CsBSe3 (P21/c), -1% uniaxial strain along [010]
functional: PBEsol
longest Cs bond length in the first coordination shell: 3.974 angstrom
mean strain normal to the load axis: 0.358 %

Ag3 Co1 (Cmmm, No. 65)
functional: PBEsol
density of states within about 0.2 eV of the Fermi energy: 0.798 states/eV per atom
average Fermi velocity: 4.024 10⁵ m/s
spin polarization P close to the Fermi level: -62.75 %
largest on-site spin moment: 1.771 μB